In incorporated on the Sc sublattice (InSc) in scandium monotelluride (space group P6_3/mmc, #194) (site fraction 1/16) was studied in OFR2, where its N(E) within ~0.4 eV of EF equals 0.651 states/eV per atom.
The (001) surface of AgAs2 (space group P21/c) (11.5 Å film) was studied in DFT (LDA) (remark: doubtful), where its vacuum work function equals 5.12 eV.